Compound	Symmetry	Theory	Longitudinal sound speed [km/s]	Speed of sound (shear) [km/s]	Debye temperature θ_D [K]	experiment
fluorite CdF2	Fm-3m	BLYP	4.55	2.06	275	longitudinal speed of sound = 4.829 km/s (fluorite, 295 K, Hill average of single-crystal constants, ultrasonic pulse), transverse speed of sound = 2.26 km/s (fluorite, 295 K, Hill average of single-crystal constants, ultrasonic pulse), Debye temperature = 328.5 K (fluorite, calorimetric)